DFT results

We ran DFT-r2SCAN on Hf6NiBi2 (space group P-62m) and found that its theoretical bandgap energy is 0.00 eV.
When iridium germanide (IrGe2) (space group Fm-3m, no. 225) is calculated with DFT-HSE06, the theoretical bandgap energy is 0.00 eV.
We ran PBE0 on BiBrSe (space group P2_1/m, no. 11) and found that its theoretical bandgap energy is 2.52 eV. When BiBrSe (Pnma) is measured, the optical gap is 1.54 eV (light polarised E perpendicular to c).
When magnesium hafnium nitride (MgHf4N5) (space group Immm, no. 71) is calculated with HISS, the theoretical bandgap energy is 0.00 eV.
We ran TPSS on 2H-NbSe2 (uniaxially strained by +2% along [11-20], zero transverse strain) and found that its theoretical bandgap energy is 0.00 eV. As measured, unstrained NbSe2 (2H, P63/mmc) has a band gap of 0 eV (a metal, no gap).
We ran mBEEF on C54 TiGe2 (space group Fddd) (+1% biaxial strain in the (010) plane, other dimensions held) and found that its theoretical bandgap energy is 0.00 eV. When unstrained TiGe2 (Fddd) is measured, the band gap is 0 eV (metallic, no gap).
When intermetallic CaPtGa6 (space group P4/mmm, no. 123) ((001)-plane biaxial strain: -0.5%) is calculated with DFT-r2SCAN, the theoretical bandgap energy is 0.00 eV.
When rubidium thallium silver telluride (RbTlAg2Te2) (space group Pmma, no. 51) (P2/m site ordering, fraction of unlike pairs = 50%) is calculated with mTASK (remark: doubtful: a label or description may not fit the structure that was computed), the theoretical bandgap energy is 1.26 eV.
When manganese rhodium antimonide (Mn2Rh3Sb) (space group P-3m1, no. 164) is calculated with DFT-HSE06, the theoretical bandgap energy is 0.00 eV.
We ran DFT-HSE06 on intermetallic RuSn2 (space group Fm-3m, no. 225) and found that its theoretical bandgap energy is 0.00 eV.
We ran HISS on Lu2Zn3Si (space group Fmmm) (on the lattice of Sc2Zn3Si) and found that its theoretical bandgap energy is 0.00 eV.
We ran HSE06@PBE on C2SiZr (space group P3m1, no. 156) ((0001)-plane biaxial strain: -1.5%) and found that its theoretical bandgap energy is 0.71 eV.